Simulation summary

MoSSe, sheet by PW91 (remark: doubtful) => work function 5.06 eV
ordered TiSiS2Te0.5Se1.5, freestanding sheet by rSCAN (remark: doubtful) => work function 5.49 eV
ordered Ta0.5Nb0.5Te0.25Se1.75, freestanding sheet by PBEsol (remark: doubtful) => work function 4.88 eV
vanadium(III) chloride, freestanding sheet, +2.4% equibiaxial in-plane strain by LDA => work function 6.00 eV
Ge2P2Te, freestanding sheet, +2.4% equibiaxial in-plane strain by PBEsol => work function 5.02 eV
TiVSe2Te2, sheet, +1% biaxial strain in its plane by PBE (remark: doubtful) => work function 4.72 eV
SnHfSe2Te2, freestanding sheet, fixed HfTiSe2Te2 cell by HSE03 (remark: doubtful: this k-mesh is coarse for a metal) => work function 5.20 eV
molybdenum disulfide, freestanding sheet, +0.5% equibiaxial in-plane strain by HSE06 => work function 6.06 eV
PdTiMoSe6, sheet by vdW-DF-cx (remark: doubtful) => work function 5.38 eV
ReSeTe, freestanding sheet by PBEsol => work function 3.69 eV
ordered Hf0.5Ti0.5SeTe, freestanding sheet, +2% equibiaxial in-plane strain by PBE => work function 4.97 eV
VOBr, sheet by PBEsol => work function 4.93 eV
HfWS3Se, freestanding sheet by PBEsol (remark: doubtful) => work function 6.07 eV
ZrSnSe4, sheet, +2.4% biaxial strain in its plane by RPBE => work function 6.03 eV
WTiSe3Te, sheet, +1.5% biaxial strain in its plane by PBE (remark: doubtful) => work function 5.49 eV
VTiS4, freestanding sheet, fixed HfVS4 cell by LDA => work function 6.01 eV
ReMoS4, freestanding sheet, uniaxial strain εyy = +1%, y in-plane and ⊥ shortest lattice vector by PBE+SOC => work function 4.55 eV
titanium disulfide, freestanding sheet by PBEsol => work function 5.73 eV
VNbS4, sheet by LDA => work function 6.24 eV
MoNbO4, freestanding sheet, +1.2% equibiaxial in-plane strain by PBE => work function 7.74 eV
TiSTe, freestanding sheet, +2% equibiaxial in-plane strain by PBE (remark: doubtful) => work function 4.95 eV
ReSSe, freestanding sheet by PBE (remark: doubtful) => work function 4.27 eV
SnNbTe4, freestanding sheet by PBEsol => work function 5.09 eV
CuNiO4, sheet, +2% biaxial strain in its plane by PBEsol => work function 7.56 eV
NbWS3Se, freestanding sheet, uniaxial strain εyy = +1.5%, y in-plane and ⊥ shortest lattice vector by PBE (remark: doubtful) => work function 5.83 eV
HfSeTe, sheet, +2.4% biaxial strain in its plane by PBEsol (remark: doubtful) => work function 4.75 eV
WNbS2Se2, freestanding sheet, -0.8% equibiaxial in-plane strain by revPBE (remark: doubtful) => work function 5.30 eV
NbTaPdS6, freestanding sheet, uniaxial strain εxx = +3%, x ∥ shortest lattice vector by PBEsol => work function 5.85 eV
WVSe4, sheet, on the lattice of WMoSe4 by vdW-DF-C09 => work function 5.59 eV
iron(II) iodide, freestanding sheet, +2.4% equibiaxial in-plane strain by PBE => work function 5.09 eV
NbHfSe4, freestanding sheet, uniaxial strain εyy = +0.5%, y in-plane and ⊥ shortest lattice vector by WC => work function 5.08 eV
TaMoSeTe3, sheet, +2% uniaxial strain in its plane, at right angles to a shortest lattice vector by LDA+SOC (remark: doubtful) => work function 5.19 eV